## InGaSnF₆ (space group P3m1, #156)
r2SCAN+rVV10 results
effective mass of conduction electrons within the a–b plane: 0.65 m_0
me*[001]: 0.82 m_0

## TaNbFe₂Sb₂ (space group Pm, #6)
r2SCAN meta-GGA results
electron effective mass perpendicular to the ab plane: 0.33 m_0
electron effective mass along b: 0.41 m_0
electron m* (∥ a): 0.42 m_0

## Cs₄OsO₆ (space group R3̄c, #167)
r2SCAN meta-GGA results
effective mass of conduction electrons within the a–b plane: 4.5 m_0
me*[001]: 2.5 m_0

## PdB₂O₄ (space group I4̄2d, #122)
r2SCAN meta-GGA results
effective mass of conduction electrons within the a–b plane: 0.96 m_0
me*[001]: 4.4 m_0

## Li₃Sc₃USe₈ (space group R3̄m, #166)
r2SCAN meta-GGA results
effective mass of conduction electrons within the a–b plane: 1.8 m_0

## Ca₃Co₂Si₄O₁₄ (space group Cm, #8)
r2SCAN+U results
electron m* (∥ a): 21 m_0
electron effective mass along b: 22 m_0

## NaMnPdO₄ (space group Imma, #74)
r2SCAN+U results
me*[001]: 0.80 m_0
electron m* (∥ a): 0.85 m_0
electron effective mass along b: 1.4 m_0

## C20H14F4N4O2 (space group P-1)
r2SCAN+rVV10 results
electron effective mass at 8° from the normal to the ac plane: 3.1 m_0
conduction-band effective mass at 8° from the a axis: 6.5 m_0

## K₃Na₂SnBi₃ (space group Ibca, #73)
r2SCAN+rVV10 results
me*[001]: 0.083 m_0
electron m* (∥ a): 0.087 m_0
electron effective mass along b: 0.16 m_0

## GeAsP (space group P1)
r2SCAN+rVV10 results
me* at 14° from [111]: 0.36 m_0
me* at 12° from [111̄]: 0.52 m_0
me* at 20° from [11̄0]: 1.4 m_0

## Rb2Li2CeTe4 (space group C2/m)
r2SCAN+rVV10 results
electron effective mass along b: 20 m_0

## Sr₃As₂ (space group P3̄m1, #164)
r2SCAN+rVV10 results
effective mass of conduction electrons within the a–b plane: 0.53 m_0
me*[001]: 0.44 m_0

## NpI2Br (space group C2/m)
r2SCAN+rVV10 results
electron m* at 11° relative to the c axis: 6.3 m_0
me* (11° from a*): 8.9 m_0
electron effective mass along b: 20 m_0

## C₂₄H₂₈N₂ (space group P1̄, #2)
r2SCAN+rVV10 results
me* at 11° from [101]: 0.64 m_0
conduction-band effective mass at 19° from the a axis: 3.6 m_0
electron effective mass at 8° from the normal to the ac plane: 9.0 m_0

## NaCrHfO₄ (space group Imma, #74)
r2SCAN+U results
electron effective mass along b: 2.0 m_0
electron m* (∥ a): 2.1 m_0
me*[001]: 2.2 m_0

## KLi₆BiO₆ (space group R3̄m, #166)
r2SCAN meta-GGA results
effective mass of conduction electrons within the a–b plane: 0.54 m_0
me*[001]: 0.64 m_0

## K₃TaPo₂Se₂ (space group Fmm2, #42)
r2SCAN+rVV10 results
electron effective mass along b: 0.58 m_0
electron m* (∥ a): 1.4 m_0
me*[001]: 2.3 m_0

## Cd₂NiTeO₆ (space group P2₁/c, #14)
r2SCAN+U results
conduction-band effective mass at 15° from the a axis: 0.26 m_0
effective electron mass m*e (⊥ to that direction): 0.25 m_0

## CsKCd₂As₂ (space group P4mm, #99)
r2SCAN+rVV10 results
effective mass of conduction electrons within the a–b plane: 0.11 m_0
me*[001]: 0.22 m_0

## Rb₂KUO₄ (space group C2/m, #12)
r2SCAN+U results
electron effective mass along b: 5.2 m_0

## TlCuTc₂O₈ (space group C2/m, #12)
r2SCAN meta-GGA results
conduction-band effective mass at 2° from the a axis: 1.0 m_0
electron effective mass at 2° from the normal to the ab plane: 1.8 m_0
electron effective mass along b: 2.6 m_0

## Cs₃RbOCl₂ (space group Immm, #71)
r2SCAN+rVV10 results
electron m* (∥ a): 0.43 m_0
electron effective mass along b: 0.45 m_0
me*[001]: 0.55 m_0

## Gd₅Tc₂O₁₂ (space group C2/m, #12)
r2SCAN meta-GGA results
conduction-band effective mass at 4° from the a axis: 23 m_0
electron effective mass along b: 31 m_0

## RbHP₂O₆ (space group C2/c, #15)
r2SCAN meta-GGA results
electron effective mass at 13° from the normal to the ab plane: 0.51 m_0
electron effective mass along b: 0.55 m_0
conduction-band effective mass at 13° from the a axis: 0.58 m_0